Simulation summary

Q: What does transition-state theory on rev-vdW-DF2//r2SCAN+rVV10 give for the reaction Ru(EtCp)2 → C14H17Ru* + H* (by C-H scission; Ru(EtCp)2 = bis(ethylcyclopentadienyl)ruthenium) at a full inhibitor layer of pyridine (bound by pyridine → pyridine*; 2.5 per nm²) on pristine Ru(0001) (A = 1.57 nm², P = 10 Pa) (remark: not checked against measurements; other bonds change too; the inhibitors move aside, over an unknown barrier; with estimated vibrations)?
A: The Arrhenius activation energy of the reaction from the adsorbed state (250 °C) is 0.93 eV, the log10 of the rate constant of the reaction from the adsorbed state in s⁻¹ (250 °C) is 3.9, the log10 of the reverse rate constant in s⁻¹ (250 °C) is 7.1 and the log10 of the reaction probability per collision (250 °C) is -7.8.

Task: estimate the transition-state theory on ωB97M-V//r2SCAN+rVV10 result for the reaction Ru(cymene)(chd·H)* + H2 → RuH(cymene)* + chd·H2 on methylated amorphous SiO2 (a model of SiOCH), with 2.8 Si-CH3 and 1.4 OH per nm², carrying the product of O-H* + Ru(cymene)(chd) → O-Ru(cymene)(chd·H)* (A = 1.45 nm², P = 10 Pa) (remark: not checked against measurements; a higher saddle may lie on the way; a lower path may exist; one patch of a glass that a learned potential made; the slab may have a lower form).
Answer: Arrhenius activation energy of the reaction from the adsorbed state (250 °C) 0.77 eV, log10 of the rate constant of the reaction from the adsorbed state in s⁻¹ (250 °C) 4.2, log10 of the reverse rate constant in s⁻¹ (250 °C) 6.0 and log10 of the reaction probability per collision (250 °C) -8.6

Q: What does transition-state theory on optB88-vdW//r2SCAN+rVV10 give for the reaction Mo(PhEt)2 → C16H19Mo* + H* (by C-H scission; Mo(PhEt)2 = bis(ethylbenzene)molybdenum) at a full inhibitor layer of (dimethylamino)trimethylsilane (bound by SiMe3(NMe2) → SiC5H14N* + ½ H2; 2.0 per nm²), less one molecule per cell, on pristine W(110) (A = 1.48 nm², P = 10 Pa) (remark: not checked against measurements; with estimated vibrations)?
A: The Arrhenius activation energy of the reaction from the adsorbed state (250 °C) is 0.11 eV, the log10 of the rate constant of the reaction from the adsorbed state in s⁻¹ (250 °C) is 12.0 and the log10 of the reverse rate constant in s⁻¹ (250 °C) is 4.6.

Task: estimate the transition-state theory on rev-vdW-DF2//r2SCAN+rVV10 result for the reaction N-H* + HfCp(NMe2)3 → N-Hf(C5H5)(NMe2)2* + HNMe2 (HfCp(NMe2)3 = (cyclopentadienyl)tris(dimethylamido)hafnium) at a full inhibitor layer of trichloro(propyl)silane (bound by Si(nPr)Cl3 + H* → SiC3H7Cl2* + HCl; 2.6 per nm²) on amorphous Si₃N₄ with 4.3 NH₂ and 4.3 NH per 100 Å² of surface (A = 1.16 nm², P = 10 Pa) (remark: not checked against measurements; from a constrained structure, not a true saddle; its edge-sharing tetrahedra may be unusually reactive; one patch of a glass that a learned potential made; the slab has a lower form; with estimated vibrations).
Answer: Arrhenius activation energy of the reaction from the adsorbed state (250 °C) 3.49 eV, log10 of the rate constant of the reaction from the adsorbed state in s⁻¹ (250 °C) -22.7 and log10 of the reaction probability per collision (250 °C) -36.2

Task: estimate the transition-state theory on optB88-vdW//r2SCAN+rVV10 result for the reaction [C2H5O]* + MoF6 → F* + [C2H5O]MoF5 at a full inhibitor layer of ethanol (bound by EtOH + OH* → C2H5O* + H2O; 5.4 per nm²) on amorphous Al2O3 with 7.2 OH per nm² (1.11 nm² cell, gas at 10 Pa) (remark: not checked against measurements; a higher saddle may lie on the way; from a constrained structure, not a true saddle; one patch of a glass that a learned potential made; the slab has a lower form; with estimated vibrations).
Answer: Arrhenius activation energy of the reaction from the adsorbed state (400 °C) 0.18 eV, log10 of the rate constant of the reaction from the adsorbed state in s⁻¹ (400 °C) 11.9, log10 of the reverse rate constant in s⁻¹ (400 °C) 3.5 and log10 of the reaction probability per collision (400 °C) -2.5